Simulation summary

r2SCAN-D4//ωB97X-D3(BJ) predicts that the gas-phase dissociative electron attachment e⁻ + Te(tBu)2 → Te(tBu)⁻ + tBu (remark: not checked against measurements) has a thermochemical threshold energy at 0 K of -0.11 eV. PBE0-D3(BJ)//ωB97X-D3(BJ) gives the gas-phase ion-pair formation e⁻ + SiH3(OEt) → SiH3⁻ + OEt⁺ (rearranged) + e⁻ (remark: not checked against measurements) a thermochemical threshold energy at 0 K of 9.48 eV. ωB97M-V//ωB97X-D3(BJ) predicts that the gas-phase dissociative ionization e⁻ + TeMe(vinyl) → TeMe⁺ + C2H3 + 2 e⁻ (remark: not checked against measurements) has a thermochemical threshold energy at 0 K of 10.96 eV. PBE0-D3(BJ)//ωB97X-D3(BJ) gives the gas-phase dissociative electron attachment e⁻ + PhCOOH → C7H5O (SMILES O=[C]c1ccccc1) + OH⁻ (parent molecule: benzoic acid) (remark: not checked against measurements) a thermochemical threshold energy at 0 K of 3.04 eV. B2GP-PLYP-D3(BJ)//ωB97X-D3(BJ) gives the dipolar dissociation (DD) channel e⁻ + GeCl₂(C₂H₄) → Cl⁻ + [GeCl(C₂H₄)]⁺ + e⁻ (gas phase) (remark: not checked against measurements) a thermochemical threshold energy at 0 K of 7.14 eV. PBE0-D3(BJ)//ωB97X-D3(BJ) predicts that WCl⁻ formation by electron attachment to gas-phase WOCl with loss of a neutral oxygen atom (remark: not checked against measurements) has a thermochemical threshold energy at 0 K of 5.99 eV. ωB97M-V//ωB97X-D3(BJ) gives the gas-phase dissociative ionization e⁻ + GeMe2(iPr) → GeMe(iPr)⁺ + CH3 + 2 e⁻ (remark: not checked against measurements) a thermochemical threshold energy at 0 K of 9.59 eV. r2SCAN-D4//ωB97X-D3(BJ) predicts that the polar dissociation of an isolated MoH(CO)₂ molecule to MoH(CO)⁻ and CO⁺ by electron impact (remark: not checked against measurements; a ground state's spin is unsure) has a thermochemical threshold energy at 0 K of 14.79 eV. CCSD(T)//ωB97X-D3(BJ) predicts that the Sr⁺ + Br + 2e⁻ channel of gas-phase SrBr electron ionization (remark: not checked against measurements) has a thermochemical threshold energy at 0 K of 9.23 eV. PBE0-D3(BJ)//ωB97X-D3(BJ) gives the gas-phase ion-pair formation e⁻ + ZnMe2(py) → ZnMe(py)⁺ + CH3⁻ + e⁻ (py: pyridine) (remark: not checked against measurements) a thermochemical threshold energy at 0 K of 7.70 eV. B2GP-PLYP-D3(BJ)//ωB97X-D3(BJ) gives the gas-phase ion-pair formation e⁻ + Cu(PH3) → Cu⁻ + PH3⁺ + e⁻ (remark: not checked against measurements) a thermochemical threshold energy at 0 K of 9.11 eV. r2SCAN-D4//ωB97X-D3(BJ) predicts that the dissociative attachment process e + CoOBr₂ → Br⁻ + CoOBr in the gas phase (remark: not checked against measurements; the double hybrid and the other functionals disagree) has a thermochemical threshold energy at 0 K of -1.34 eV. ωB97M-V//ωB97X-D3(BJ) predicts that the gas-phase dissociative ionization e⁻ + InMe(NMe3) → In(NMe3)⁺ + CH3 + 2 e⁻ (remark: not checked against measurements) has a thermochemical threshold energy at 0 K of 7.08 eV. B2GP-PLYP-D3(BJ)//ωB97X-D3(BJ) gives the gas-phase dissociative electron attachment e⁻ + hfac → CF3CCHC(O)CF3⁻ + O (parent molecule: the neutral radical of the hexafluoroacetylacetonato ligand) (remark: not checked against measurements) a thermochemical threshold energy at 0 K of 2.15 eV. CCSD(T)//ωB97X-D3(BJ) gives GaI(g) + e⁻ → Ga⁻(g) + I(g) (remark: not checked against measurements; an atom's spin-orbit lowering may be too small) a thermochemical threshold energy at 0 K of 3.12 eV. r2SCAN-D4//ωB97X-D3(BJ) predicts that the gas-phase dissociative ionization e⁻ + GeH2(vinyl) → GeH2 + C2H3⁺ + 2 e⁻ (remark: not checked against measurements) has a thermochemical threshold energy at 0 K of 11.37 eV. r2SCAN-D4//ωB97X-D3(BJ) predicts that the gas-phase dissociative electron attachment e⁻ + HfCl(NH3) → HfCl⁻ + NH3 (remark: not checked against measurements) has a thermochemical threshold energy at 0 K of 0.59 eV. B2GP-PLYP-D3(BJ)//ωB97X-D3(BJ) gives the gas-phase dissociative ionization e⁻ + YCl3(PH3) → YCl3⁺ + PH3 + 2 e⁻ (remark: not checked against measurements) a thermochemical threshold energy at 0 K of 11.57 eV. CCSD(T)//ωB97X-D3(BJ) gives POBr⁻ formation by electron attachment to gas-phase PO₂Br with loss of a neutral oxygen atom (remark: not checked against measurements) a thermochemical threshold energy at 0 K of 3.38 eV. PBE0-D3(BJ)//ωB97X-D3(BJ) predicts that the gas-phase dissociative ionization e⁻ + Hhfac → CF3C(O)CHC(CF2)OH + F⁺ + 2 e⁻ (parent molecule: hexafluoroacetylacetone (enol)) has a thermochemical threshold energy at 0 K of 22.02 eV. B2GP-PLYP-D3(BJ)//ωB97X-D3(BJ) gives the dissociative attachment process e + WCl₄(OH) → Cl⁻ + WCl₃(OH) in the gas phase (remark: not checked against measurements) a thermochemical threshold energy at 0 K of -0.22 eV. r2SCAN-D4//ωB97X-D3(BJ) predicts that dissociative electron ionisation of an isolated CFBr₃ molecule into CBr₃⁺, atomic fluorine and 2 outgoing electrons has a thermochemical threshold energy at 0 K of 12.10 eV. PBE0-D3(BJ)//ωB97X-D3(BJ) predicts that SbCl(SH)⁻ formation by electron attachment to gas-phase SbCl₂(SH) with loss of a neutral chlorine atom (remark: not checked against measurements) has a thermochemical threshold energy at 0 K of 1.51 eV. ωB97M-V//ωB97X-D3(BJ) predicts that the gas-phase dissociative electron attachment e⁻ + MgMe(OH) → Mg(OH) + CH3⁻ (remark: not checked against measurements) has a thermochemical threshold energy at 0 K of 2.79 eV. r2SCAN-D4//ωB97X-D3(BJ) gives the gas-phase ion-pair formation e⁻ + Ni(C2H4)(CO)3 → Ni(CO)3⁻ + C2H4⁺ + e⁻ (remark: not checked against measurements) a thermochemical threshold energy at 0 K of 9.58 eV. r2SCAN-D4//ωB97X-D3(BJ) predicts that the gas-phase dissociative ionization e⁻ + YBr2(NH2) → YBr2 + NH2⁺ + 2 e⁻ (remark: not checked against measurements) has a thermochemical threshold energy at 0 K of 15.30 eV. B2GP-PLYP-D3(BJ)//ωB97X-D3(BJ) predicts that the gas-phase dissociative electron attachment e⁻ + HfCp2(OH)2 → HfCp2(OH)⁻ + OH (remark: not checked against measurements) has a thermochemical threshold energy at 0 K of 4.79 eV. PBE0-D3(BJ)//ωB97X-D3(BJ) predicts that the reaction SnCl₃(NiPr₂)(g) + e⁻ → SnCl₂(NiPr₂)⁺(g, loosely bound complex) + Cl⁻(g) + e⁻ (remark: not checked against measurements) has a thermochemical threshold energy at 0 K of 5.41 eV. B2GP-PLYP-D3(BJ)//ωB97X-D3(BJ) gives the gas-phase ion-pair formation e⁻ + ZnCl(hmds) → ZnCl⁻ + hmds⁺ (rearranged) + e⁻ (hmds: bis(trimethylsilyl)amido) (remark: not checked against measurements) a thermochemical threshold energy at 0 K of 7.48 eV. CCSD(T)//ωB97X-D3(BJ) predicts that the gas-phase ion-pair formation e⁻ + SiCl2(C2H4) → SiCl(C2H4)⁺ (rearranged) + Cl⁻ + e⁻ (remark: not checked against measurements) has a thermochemical threshold energy at 0 K of 8.24 eV. r2SCAN-D4//ωB97X-D3(BJ) predicts that the dissociative attachment process e + SiCl₃ → Cl⁻ + SiCl₂ in the gas phase (remark: not checked against measurements) has a thermochemical threshold energy at 0 K of -0.43 eV. ωB97M-V//ωB97X-D3(BJ) predicts that the gas-phase ion-pair formation e⁻ + MoCp(CO)2 → Mo(CO)2⁺ + Cp⁻ + e⁻ (remark: not checked against measurements; far from the other functionals) has a thermochemical threshold energy at 0 K of 9.32 eV.